[r2SCAN] tetragonal Ca2ScPd3 [P4/mmm, no. 123]: mean Ca Bader volume = 13.6 Å^3, mean Sc Bader volume = 10.9 Å^3, mean Pd Bader volume = 27.9 Å^3
[r2SCAN+rVV10 shifted to the HSE06 gap] orthorhombic Na3Br2Cl [Immm, no. 71]: direct absorption edge (α = 1 μm⁻¹) = 5.74 eV, calculated blueshift of the absorption onset from the bandgap = 0.09 eV, direct absorption edge (α = 10 μm⁻¹) = 6.50 eV, direct absorption coefficient at 589 nm = 0.00 per μm, theoretical maximum power conversion efficiency of a 0.5 μm thick solar cell from direct absorption = 0.0 %